First-principles data

When Ca2RhH6 in P4/mmm, no. 123 is calculated with r²SCAN, the energy relative to competing phases is -3 meV/atom.